Within PBEsol, SnHfO$_{3}$ in R3m is found to have a mean clamped-ion dielectric constant of 5.823, an average κ$_{L}$ at 300 K of 4.862 W/(m K), a κ$_{lat}$ ⊥ c at 300 K of 5.272 W/(m K), a lattice thermal conductivity in the c direction at 300 K of 4.040 W/(m K), an isotropic average of the lattice thermal conductivity tensor at 300 K in the absence of isotopic disorder of 4.896 W/(m K) and a directionally averaged long-wavelength refractive index of 2.413.
Within PBEsol, MgZn$_{2}$In$_{2}$O$_{6}$ in R3m is found to have an effective mass of electrons of 0.20 m_e.
Within MACE-MPA-0 (machine-learned potential), TiMo$_{3}$Ru$_{4}$ in P$\bar{6}$m2 is found to have a lowest q = 0 optical phonon frequency ν$_{opt}$ (minus sign if imaginary) of 31.74 cm-1.
Within HSE06, Ti2Ru3In in P4/mmm is found to have a lowest q = 0 optical phonon frequency ν$_{opt}$ (minus sign if imaginary) of 112.2 cm-1.